{"formula": "antipolar o-HfO₂ (Pbca) with 3.12% of cation sites occupied by Si and 3.12% by Sn", "case": "stress-free, one quasi-random Hf30SiSnO64 cell", "xc": "r2SCAN+rVV10", "effective number of nearest neighbors of O": 3.3, "mean O bond length [Å]": 2.109}